Computed values

With r2SCAN+U+rVV10, we obtain for CoSb$_2$F$_8$ (No. 12) an opposite-spin valence band edge below the VBM of 0.14 eV and an absolute difference between majority- and minority-spin CBM energies of 0.15 eV. With r2SCAN+rVV10, we obtain for C$_{13}$H$_8$CuN$_4$O$_6$ (No. 2) an opposite-spin valence band edge below the VBM of 0.00 eV and an absolute difference between majority- and minority-spin CBM energies of 0.11 eV. Calculations on C$_{22}$H$_{30}$N$_{12}$NiO$_8$ (No. 2) with r2SCAN+rVV10 yield an opposite-spin valence band edge below the VBM of 0.56 eV and an absolute difference between majority- and minority-spin CBM energies of 0.02 eV. With r2SCAN+U+rVV10, we obtain for NiMn$_3$O$_8$ (No. 166) an opposite-spin valence band edge below the VBM of 0.16 eV and an absolute difference between majority- and minority-spin CBM energies of 0.31 eV. With r²SCAN, we obtain for Na$_2$SrUS$_4$ (No. 119) an opposite-spin valence band edge below the VBM of 1.56 eV and an absolute difference between majority- and minority-spin CBM energies of 1.03 eV. With r²SCAN, we obtain for europium(III) phosphate (No. 14) an opposite-spin valence band edge below the VBM of 0.18 eV and an absolute difference between majority- and minority-spin CBM energies of 3.98 eV. With r2SCAN+rVV10, we obtain for C$_{26}$H$_{22}$CuN$_4$O$_{10}$ (No. 2) an opposite-spin valence band edge below the VBM of 0.28 eV and an absolute difference between majority- and minority-spin CBM energies of 0.00 eV. Calculations on CuSb2Xe4F20 (I-4) with r2SCAN+U+rVV10 yield an opposite-spin valence band edge below the VBM of 0.02 eV and an absolute difference between majority- and minority-spin CBM energies of 0.38 eV. Calculations on Mn$_5$Ti(PO$_4$)$_6$ (No. 1) with r2SCAN+U yield an opposite-spin valence band edge below the VBM of 0.15 eV and an absolute difference between majority- and minority-spin CBM energies of 0.78 eV. Calculations on CaWF$_5$ (No. 14) with r2SCAN+U yield an opposite-spin valence band edge below the VBM of 3.75 eV and an absolute difference between majority- and minority-spin CBM energies of 0.29 eV. Calculations on BaInNpBr$_6$ (No. 163) with r2SCAN+U yield an opposite-spin valence band edge below the VBM of 0.33 eV and an absolute difference between majority- and minority-spin CBM energies of 0.74 eV. Calculations on MnTi$_3$Sn$_2$(PO$_4$)$_6$ (No. 146) with r2SCAN+U yield an opposite-spin valence band edge below the VBM of 1.13 eV and an absolute difference between majority- and minority-spin CBM energies of 0.01 eV. Calculations on Ba$_2$PuO$_2$(PO$_4$)$_2$ (No. 12) with r2SCAN+U yield an opposite-spin valence band edge below the VBM of 0.05 eV and an absolute difference between majority- and minority-spin CBM energies of 0.33 eV. Calculations on Ba2CrNpO6 (Fm-3m) with r2SCAN+U yield an opposite-spin valence band edge below the VBM of 0.55 eV and an absolute difference between majority- and minority-spin CBM energies of 0.72 eV. With r2SCAN+U, we obtain for CuRu$_3$O$_{12}$ (No. 161) an opposite-spin valence band edge below the VBM of 1.26 eV and an absolute difference between majority- and minority-spin CBM energies of 0.20 eV. With r2SCAN+U, we obtain for potassium cobalt formate (No. 15) an opposite-spin valence band edge below the VBM of 0.12 eV and an absolute difference between majority- and minority-spin CBM energies of 0.89 eV. With r2SCAN+U, we obtain for ScVO$_3$ (No. 148) an opposite-spin valence band edge below the VBM of 2.41 eV and an absolute difference between majority- and minority-spin CBM energies of 0.97 eV. Calculations on Cu$_2$V$_3$(P$_5$TeO$_{20}$)(PO$_4$) (No. 1) with r2SCAN+U yield an opposite-spin valence band edge below the VBM of 1.31 eV and an absolute difference between majority- and minority-spin CBM energies of 1.54 eV. Calculations on Na$_2$LiUBr$_6$ (No. 14) with r2SCAN+U yield an opposite-spin valence band edge below the VBM of 2.39 eV and an absolute difference between majority- and minority-spin CBM energies of 0.25 eV. Calculations on USI3 (Imma) with r2SCAN+rVV10 yield an opposite-spin valence band edge below the VBM of 0.08 eV and an absolute difference between majority- and minority-spin CBM energies of 0.70 eV. With r2SCAN+U, we obtain for Ag$_2$PbNpCl$_8$ (No. 2) an opposite-spin valence band edge below the VBM of 0.07 eV and an absolute difference between majority- and minority-spin CBM energies of 0.71 eV. Calculations on Sr$_2$ZnReO$_6$ (No. 14) with r²SCAN yield an opposite-spin valence band edge below the VBM of 2.19 eV and an absolute difference between majority- and minority-spin CBM energies of 0.34 eV. Calculations on Mn6O5F7 (P1) with r2SCAN+U yield an opposite-spin valence band edge below the VBM of 1.52 eV and an absolute difference between majority- and minority-spin CBM energies of 2.56 eV. With r²SCAN, we obtain for K2BaRuO4 (I-4m2) an opposite-spin valence band edge below the VBM of 0.67 eV and an absolute difference between majority- and minority-spin CBM energies of 0.70 eV. With r2SCAN+U, we obtain for NaMoSiO5 (C2/c) an opposite-spin valence band edge below the VBM of 1.82 eV and an absolute difference between majority- and minority-spin CBM energies of 0.74 eV. With r2SCAN+U, we obtain for LiUCl$_4$ (No. 88) an opposite-spin valence band edge below the VBM of 2.78 eV and an absolute difference between majority- and minority-spin CBM energies of 0.83 eV. With r2SCAN+rVV10, we obtain for RbNaPaS$_3$ (No. 11) an opposite-spin valence band edge below the VBM of 2.02 eV and an absolute difference between majority- and minority-spin CBM energies of 0.26 eV. With r2SCAN+U, we obtain for Cs$_2$CeInBr$_6$ (No. 59) an opposite-spin valence band edge below the VBM of 0.24 eV and an absolute difference between majority- and minority-spin CBM energies of 0.87 eV. Calculations on BaMnF$_6$ (No. 166) with r2SCAN+U yield an opposite-spin valence band edge below the VBM of 0.08 eV and an absolute difference between majority- and minority-spin CBM energies of 0.69 eV. With r2SCAN+U, we obtain for RbCa$_2$NpBr$_8$ (No. 10) an opposite-spin valence band edge below the VBM of 0.95 eV and an absolute difference between majority- and minority-spin CBM energies of 0.80 eV. With r2SCAN+U, we obtain for K$_2$PuF$_6$ (No. 71) an opposite-spin valence band edge below the VBM of 1.33 eV and an absolute difference between majority- and minority-spin CBM energies of 0.99 eV. With r2SCAN+U+rVV10, we obtain for CuSeO4·5H2O (P-1) an opposite-spin valence band edge below the VBM of 0.30 eV and an absolute difference between majority- and minority-spin CBM energies of 1.38 eV.